{"formula": "SnGe₂Si₅", "sg": "Amm2", "case": "Sb replacing Sn, 12.5% Sb", "xc": "HSE06 hybrid DFT", "theoretical widest gap near the Fermi level [eV]": 0.359, "theoretical gap between filled and empty levels [eV]": 0.000}